DFT results

fcc Al Σ5 (210)[001] symmetric tilt grain boundary with Ni segregant, 1.12 solute atoms/nm² | r²SCAN (remark: this method missed its lab check) | segregation energy at the most stable site, relative to the most stable site in bulk Al (negative = bound): -0.99 eV